Calculated properties

Formula; Symmetry; System; Functional; Calculated VBM–CBM gap [eV]
B3PAs2; Imm2, No. 44; -; GW (G₀W₀@PBE); 1.82
Nd2CuO4; I4/mmm, No. 139; (001) plane strained biaxially by -1.5%; HSE06; 0.00